DFT results

HSE06 hybrid DFT run on a-HfO2 on a-Al2O3, Hf atom (bonded to 7 O at 2.04 to 2.38 Å; 2.9 Å from the defect's centre; 3.2 Å into the amorphous HfO2 from the interface) at an O vacancy (charge +2; 1.7 Å into the amorphous HfO2 from the interface) in a stack (remark: one small model of the interface; includes a wider rearrangement of the stack) finished: ground-state intrinsic atomic orbital charge q_IAO of Hf = 1.61 e
r2SCAN+rVV10 run on CH4 adsorbed on bare Ir(111), coverage 0.98 per nm², intact finished: shortest adsorbate-surface H(ads)···Ir(surf) contact (non-bonded) = 2.88 angstrom, largest C-H bond length change, adsorbed minus free molecule = 0.006 angstrom
r2SCAN+rVV10 run on H2S adsorbed on a free monolayer of MoS2, with one top S in 16 missing, coverage 0.72 per nm², intact (remark: not checked against measurements) finished: adsorption energy, negative when adsorption is favourable = -0.26 eV
B2GP-PLYP-D3(BJ)//ωB97X-D3(BJ) run on the gas-phase dissociative electron attachment e⁻ + ReO3Cl → ReO2Cl⁻ + O (remark: not checked against measurements) finished: reaction threshold energy from thermochemistry at 0 K = 3.86 eV
RPBE ΔSCF on r2SCAN+rVV10 geometries run on O(2×2)/Ru(0001) surface with hcp-site O at 1/4 ML coverage, Mo atom (bonded to 4 N, and to O and Ru of the surface) of intact adsorbed Mo(NMe2)4, coverage 0.99 per nm² (remark: not checked against measurements; partly dissociated, with a bond stretched by over 18%; less sure for a transition metal in a compound) finished: core-level Mo 3d5/2 binding-energy shift (relative to Mo bonded to 4 N in gaseous Mo(NMe2)4, after adding the adsorbate-free surface's work function) = 0.58 eV
rev-vdW-DF2 run on reaction 2 MoOF4(g) + 3/2 CH3OH(g) → Mo(s) + MoO2F2(g) + 3/2 CO(g) + 6 HF(g) (remark: this method missed its lab check, putting depositions too far uphill) finished: electronic reaction energy ΔE_r = 4.45 eV, Gibbs free energy of reaction at 200 °C and 1 bar partial pressure of each gas = 0.84 eV, Gibbs free energy of reaction at 300 °C and 1 bar partial pressure of each gas = 0.16 eV, Gibbs free energy of reaction at 400 °C and 1 bar partial pressure of each gas = -0.53 eV
rev-vdW-DF2//r2SCAN+rVV10 run on clean (100)-oriented TiN surface, reaction MoOF4 → MoF4* + O*, 1.16 nm² cell (remark: r2SCAN+rVV10 missed its lab check on barriers) finished: activation barrier from the adsorbed state = 2.02 eV, E_TS relative to the separated reactants = -2.14 eV
HSE06 on r2SCAN geometries run on amorphous mixed oxide of indium, gallium and zinc in the atomic proportions 4:2:3, O atom (neighbours Ga at 1.87 Å (which has 3 O), Zn at 1.97 Å (4 O), Zn at 2.01 Å (4 O), In at 2.44 Å (6 O); 2.86 Å from the defect) at an O vacancy (charge +1; the missing O was bonded to 1 In, 1 Ga and 1 Zn; nearest metals Ga at 1.7 Å, In at 2.3 Å, Zn at 2.4 Å, In at 2.9 Å and Zn at 3.2 Å) (remark: a learned potential made the glass; it may ionize in a larger cell; this form is never the stable one in HSE06) finished: s-projected atomic spin population (PAW sphere) = 0.005 electrons, p-orbital spin population in the atom's PAW sphere = 0.048 electrons
ωB97M-V//r2SCAN+rVV10 run on P(OEt)3 adsorbed on α-cristobalite SiO2(101) with 4.9 single silanols per nm², coverage 0.61 per nm², intact (remark: the same calculation in r2SCAN+rVV10 missed its lab check) finished: adsorption energy, negative when adsorption is favourable = -1.04 eV
transition-state theory with Eckart tunneling on ωB97M-V//ωB97X-D3(BJ) run on ligand redistribution NbCl5(g) + SiH2Cl2(g) → NbHCl4(g) + SiHCl3(g) (remark: not checked against measurements) finished: log10 of the high-pressure-limit rate constant (cm³ molecule⁻¹ s⁻¹) at 100 °C = -24.3, log10 of the high-pressure-limit rate constant (cm³ molecule⁻¹ s⁻¹) at 200 °C = -22.3, log10 of the high-pressure-limit rate constant (cm³ molecule⁻¹ s⁻¹) at 300 °C = -21.0, log10 of the high-pressure-limit rate constant (cm³ molecule⁻¹ s⁻¹) at 400 °C = -20.1
r2SCAN with HSE06 band edges run on tetragonal zirconium(IV) oxide [P4_2/nmc], Mo_i center, in the growth that favours it most, with chemical potentials relative to the elements of 0 eV for Mo (remark: a lower state may be missing; not checked against measurements) finished: formation energy (charge +2, Fermi level at VBM) = -3.45 eV
HSE06 hybrid DFT run on wurtzite GaN [P63mc], vacancy of Ga next to a vacancy of N, charge +2, spin 1, about Cs symmetry, nucleus: Ga with 4 N at 1.92 to 1.95 Å, 1.92 Å from the atom with the most spin, mean of 2 alike (remark: the isotropic part lacks core polarization) finished: ⁶⁹Ga isotropic hyperfine coupling = -53.2 MHz, ⁶⁹Ga anisotropic hyperfine parameter b (A∥ = a + 2b) = -0.50 MHz
RPBE//PBE0-D3(BJ) run on the gas-phase reaction HiPr-amd → CH3CH(CH3)NHC(CH3)NCHCH3 + CH3, HiPr-amd: N,N'-diisopropylacetamidine (remark: not checked against measurements) finished: ΔH_r(T = 298 K) = 255.6 kJ mol⁻¹
r2SCAN+rVV10 run on anatase TiO2 with 2 Ga for Ti and 1 O vacancy in 12 formula units, lowest arrangement found, stress-free, space group C2/m, the ideal anatase cell's axes a ≤ b (remark: not checked against measurements) finished: cell length a = 3.688 angstrom, unit cell parameter b = 3.805 angstrom, unit cell parameter c = 9.810 angstrom, V/f.u. = 34.40 Å³, maximum lattice angle deviation from 90° = 1.4 °
RPBE run on elemental silicon [Fd-3m], ordered substitutional alloy with O occupying 1/16 of the Si sites, neutral Si15O cell of symmetry Imm2, in tension along [111], other stresses relaxed (remark: the cell distorts with no load, and only one orientation of that was followed) finished: true stress in tension at 1% strain = 1.36 GPa, true stress in tension at 2.5% strain = 3.28 GPa, true stress in tension at 5% strain = 6.32 GPa, true stress in tension at 7.5% strain = 9.03 GPa, true stress in tension at 10% strain = 11.4 GPa, true stress in tension at 12.5% strain = 13.2 GPa
harmonic transition-state theory on rev-vdW-DF2 run on MoH2(ads) → MoH(ads) + H(ads) on Si-terminated Mo3Si(110) (remark: this method missed its lab check on barriers) finished: log10 of the forward rate constant in s⁻¹ at 200 °C = 10.9, log10 of the forward rate constant in s⁻¹ at 300 °C = 11.3, log10 of the forward rate constant in s⁻¹ at 400 °C = 11.6